DFT results

Compound; System; Theory; Remark; Heat of reaction ΔH at 298 K [kJ/mol]; Gibbs free energy of the products relative to the reactants at 100 °C and 1 bar [kJ/mol]; Gibbs free energy of the products relative to the reactants at 200 °C and 1 bar [kJ/mol]; Gibbs free energy of the products relative to the reactants at 300 °C and 1 bar [kJ/mol]; Gibbs free energy of the products relative to the reactants at 400 °C and 1 bar [kJ/mol]
gas-phase silylation reaction Ni(acac)2 + SiH2Cl2 ⟶ Ni(SiHCl2)(acac) + H(acac); Hacac: acetylacetone (enol), acac: acetylacetonate; ωB97M-V//ωB97X-D3(BJ); "not checked against measurements; a ground state's spin is unsure; an atom bridges the metal and another atom in the product"; 136.5; 136.1; 135.9; 135.6; 135.4